With TASK, we obtain for an O vacancy near the interface of the (001) face of monoclinic HfO2 on amorphous SiO2 (2.0 Å deep in a-SiO2, measured from interface 1) (remark: one site in one model; a metastable level in HSE06; a nearby site is lower; a lower state of another sort isn't counted; the same calculation in HSE06 missed its lab check) a (+1/0) charge transition level above the VBM of monoclinic HfO2 of 3.19 eV.